BaPt3Ga2 (P6/mmm) by GGA-PBEsol (remark: without LO-TO splitting) → highest optical phonon frequency at Γ 225 1/cm
S7 Sn3 Te1 V1 (P3m1, No. 156), on the lattice of Sn3ZrS7Te by rVV10 (remark: without LO-TO splitting) → highest optical phonon frequency at Γ 324 1/cm
Mn1 Pt8 (I4/mmm, No. 139), +2.25% shear strain between [100] and [001] by MACE-MPA-0 (machine-learned potential) (remark: without LO-TO splitting) → highest optical phonon frequency at Γ 200 1/cm
calcium magnesium silicide (P4/nmm, No. 129) by PET-OMAD-S (machine-learned potential) (remark: without LO-TO splitting) → highest optical phonon frequency at Γ 310 1/cm
Al1 Ge1 P1 S1 (P3m1, No. 156), on the lattice of AlPSiS by HSE06+D3 (remark: without LO-TO splitting) → highest optical phonon frequency at Γ 473 1/cm
Ge2 Hf1 O8 Zr1 (I-4m2, No. 119), -0.8% biaxial strain in the (100) plane by GGA-PBEsol (remark: without LO-TO splitting) → highest optical phonon frequency at Γ 904 1/cm
Bi1 La1 Li2 Te4 (P2/m, No. 10) by HSE (remark: without LO-TO splitting) → highest optical phonon frequency at Γ 199 1/cm
Pt1 Ta1 (Cmcm, No. 63), +1.5% biaxial strain in the (010) plane by GGA-PBEsol (remark: without LO-TO splitting) → highest optical phonon frequency at Γ 184 1/cm
Ag1 Br6 Na1 Sn2 (R3, No. 146), on the lattice of AgNaSn2Cl6 by r²SCAN (remark: without LO-TO splitting) → highest optical phonon frequency at Γ 198 1/cm
CdZn3Se3Te (Pmm2), -1.2% uniaxial strain along [010] by GGA-PBEsol (remark: without LO-TO splitting) → highest optical phonon frequency at Γ 222 1/cm
Cu2 Ir2 Ni1 (C2/m, No. 12) by PET-OMat-S (machine-learned potential) (remark: without LO-TO splitting) → highest optical phonon frequency at Γ 267 1/cm
Ge1 Hf1 Se8 Si2 (Cmm2, No. 35) by GGA-PBEsol (remark: without LO-TO splitting) → highest optical phonon frequency at Γ 316 1/cm
Ag3 Pd1 Zn4 (P4/mmm, No. 123) by N12 (remark: without LO-TO splitting) → highest optical phonon frequency at Γ 174 1/cm
CdGeO3 ilmenite (R-3) by r²SCAN+D3(BJ)-ATM (remark: without LO-TO splitting) → highest optical phonon frequency at Γ 709 1/cm
CsRb2Ir3S6 (Cm), +2% biaxial strain in the (001) plane, other dimensions held by HSE (remark: without LO-TO splitting) → highest optical phonon frequency at Γ 359 1/cm
antiperovskite Sr₃SnO (Pm-3m, No. 221) by DFT-LDA (remark: without LO-TO splitting) → highest optical phonon frequency at Γ 267 1/cm